Computed values

YZnIn in P63mc was studied in r²SCAN, where its width of the energy range where the principal components of Re ε differ in sign equals 0.06 eV and its avg. Im ε_inter for λ from 800 to 2500 nm equals 22.
Within r²SCAN, Hf4RhIr3 in I4/mmm is found to have a width of the energy range where the principal components of Re ε differ in sign of 0.00 eV and an avg. Im ε_inter for λ from 800 to 2500 nm of 39.
Ca5Zn3 in P4/mmm, tetragonal was studied in r²SCAN, where its width of the energy range where the principal components of Re ε differ in sign equals 0.00 eV and its avg. Im ε_inter for λ from 800 to 2500 nm equals 22.
Within r²SCAN, Y2MgPt4Al3 in P-4m2, tetragonal is found to have a width of the energy range where the principal components of Re ε differ in sign of 0.00 eV and an avg. Im ε_inter for λ from 800 to 2500 nm of 40.
BaPt5Ge2 in Immm, orthorhombic was studied in r²SCAN, where its width of the energy range where the principal components of Re ε differ in sign equals 0.00 eV and its avg. Im ε_inter for λ from 800 to 2500 nm equals 37.
Within r²SCAN, ScMgZnAl in Pmmm is found to have a width of the energy range where the principal components of Re ε differ in sign of 0.00 eV and an avg. Im ε_inter for λ from 800 to 2500 nm of 25.
Within r²SCAN, TiCu7Al5 in Imm2, orthorhombic is found to have a width of the energy range where the principal components of Re ε differ in sign of 0.00 eV and an avg. Im ε_inter for λ from 800 to 2500 nm of 45.
Within r²SCAN, NbPdAu in I4mm is found to have a width of the energy range where the principal components of Re ε differ in sign of 0.00 eV and an avg. Im ε_inter for λ from 800 to 2500 nm of 53.
Within r²SCAN, ScMgAg3 in Cmcm, orthorhombic is found to have a width of the energy range where the principal components of Re ε differ in sign of 0.00 eV and an avg. Im ε_inter for λ from 800 to 2500 nm of 36.
BaNiCuGe in R3m was studied in r²SCAN, where its width of the energy range where the principal components of Re ε differ in sign equals 0.13 eV and its avg. Im ε_inter for λ from 800 to 2500 nm equals 25.
CaMgPt in P-62m, hexagonal was studied in r²SCAN, where its width of the energy range where the principal components of Re ε differ in sign equals 0.00 eV and its avg. Im ε_inter for λ from 800 to 2500 nm equals 33.
Within r²SCAN, Y2ZrRhPt2Zn3 in Amm2, orthorhombic is found to have a width of the energy range where the principal components of Re ε differ in sign of 0.00 eV and an avg. Im ε_inter for λ from 800 to 2500 nm of 45.
Within r²SCAN, Y5PtZn4 in P4/mmm, tetragonal is found to have a width of the energy range where the principal components of Re ε differ in sign of 0.00 eV and an avg. Im ε_inter for λ from 800 to 2500 nm of 25.
Mg8Pd2In in C2/m, monoclinic was studied in r²SCAN, where its width of the energy range where the principal components of Re ε differ in sign equals 0.00 eV and its avg. Im ε_inter for λ from 800 to 2500 nm equals 56.
Within r²SCAN, PdCu2Ga3 in Pmc21, orthorhombic is found to have a width of the energy range where the principal components of Re ε differ in sign of 0.00 eV and an avg. Im ε_inter for λ from 800 to 2500 nm of 46.
Within r²SCAN, Pt2CuZn8 in Immm, orthorhombic is found to have a width of the energy range where the principal components of Re ε differ in sign of 0.00 eV and an avg. Im ε_inter for λ from 800 to 2500 nm of 43.